Simulation summary

| compound | symmetry | theory | heat of formation [eV atom⁻¹] |
|---|---|---|---|
| rhombohedral ScVMn4 | R3m | r²SCAN | -0.03 |